DFT results

[DFT-r2SCAN] HfZr3GeO10 (R3m): formation energy per atom = -3.22 eV atom⁻¹